Zn<sub>2</sub>GeTe<sub>4</sub> in I-42m, tetragonal, neutral missing Ge atom, supercell size: 35 atoms | HSE06 | calculated max. energy gap near E<sub>F</sub> 1.524 eV | calculated highest occupied to lowest unoccupied eigenvalue gap 1.524 eV
MoTa<sub>3</sub>N<sub>4</sub> in P2/m, monoclinic | r2SCAN | formation energy -0.93 eV/atom
RuRh2Co in R-3m | PBEsol | formation energy 0.08 eV/atom
Ni<sub>2</sub>Pt<sub>3</sub>Co<sub>3</sub> in Immm, orthorhombic, (100) slab, 5.4 Å thick film | PBEsol | ⟨d<sub>NN</sub>⟩ 2.500 Å | slab thickness between the outermost nuclei 3.563 Å | shortest interatomic contact 2.461 Å
AgCo<sub>5</sub>Ti<sub>4</sub> in P4/mmm, tetragonal, (110) slab, 6.3 Å thick film | r2SCAN | calculated bandgap 0.00 eV
Mo<sub>2</sub>W<sub>2</sub>S<sub>5</sub>Te<sub>3</sub> in P3m1, trigonal | r²SCAN+rVV10 | cell parameter a 3.299 Å | lattice parameter c 26.15 Å
Al<sub>4</sub>GaIn<sub>3</sub>SbAs<sub>7</sub> in Pm, monoclinic | r²SCAN50 | calculated bandgap 2.97 eV
orthorhombic calcium zirconate in Pnma, orthorhombic, O-site C (3-fold site), 1 out of 24 | HSE06 | calculated max. energy gap near E<sub>F</sub> 1.867 eV | calculated highest occupied to lowest unoccupied eigenvalue gap 1.867 eV | total magnetization of the cell 2 Bohr magnetons
Au<sub>3</sub>FrSe<sub>2</sub> in P-3m1, trigonal | DD-r²SCANH | calculated max. energy gap near E<sub>F</sub> 3.460 eV | calculated highest occupied to lowest unoccupied eigenvalue gap 3.460 eV
AuNaC<sub>2</sub> in P4/mmm, tetragonal, Au-site Zn, 1 out of 16 | r2SCAN | cell parameter a 3.710 Å | lattice parameter c 5.182 Å | average of the 2 shortest interatomic distances from the doping site 1.879 Å | per-atom volume change ΔV/V<sub>0</sub> -1.325 %
RhNb<sub>5</sub> in P2/m, monoclinic | r²SCAN+SOC | cell volume per atom 17.2 Å^3/atom
SnCoNa<sub>2</sub>O<sub>4</sub> in P2/m, monoclinic, O-site N (3-fold site), 1 out of 16 | r²SCAN+rVV10 (remark: doubtful: it includes the strain energy of another functional's geometry) | substitutional energy 4.18 eV
CaPdCuGa2 in I-4m2, (100) surface, 6.4 Å film | LDA (remark: doubtful) | average DOS within approximately ±0.2 eV of the Fermi level 0.520 states/eV per atom
C1b RhMnSb, (110) slab, 10.6 Å thick film | SevenNet-0 (machine-learned potential) | surface energy per unit area 1.26 J m-2
potassium niobate (KNbO<sub>3</sub>) in Amm2, orthorhombic, K-site Cd, 1 out of 6 | AM05 (remark: doubtful: it includes the strain energy of another functional's geometry) | substitutional energy 3.18 eV
RuYO<sub>4</sub> in P2<sub>1</sub>/c, monoclinic, (001) slab, 10.8 Å thick film | PBEsol | surface energy per unit area 1.11 J m-2